{"compound": "CaAgF₄", "space_group": "I4/mcm", "method": "r2SCAN meta-GGA", "net magnetization [μB/atom]": 0.00}
{"compound": "Mg₂GeO₄", "space_group": "Pnma", "method": "r2SCAN+U", "net magnetization [μB/atom]": 0.00}
{"compound": "HoBiO₃", "space_group": "R3c", "method": "r2SCAN meta-GGA", "remark": "4f moments left out", "net magnetization [μB/atom]": 0.00}
{"compound": "Ge₂SiAs₃", "space_group": "P-3m1", "method": "r2SCAN+rVV10", "net magnetization [μB/atom]": 0.00}
{"compound": "NaGe3P3", "space_group": "Pmc21", "method": "r2SCAN meta-GGA", "net magnetization [μB/atom]": 0.00}
{"compound": "NiAlW₂O₈", "space_group": "P1", "method": "r2SCAN+U", "net magnetization [μB/atom]": 0.00}
{"compound": "Sr₂RhCu", "space_group": "P6₃/mmc", "method": "vdW-DF3-opt2", "net magnetization [μB/atom]": 0.00}
{"compound": "Li₃AgGa", "space_group": "P2₁/m", "method": "r2SCAN meta-GGA", "net magnetization [μB/atom]": 0.00}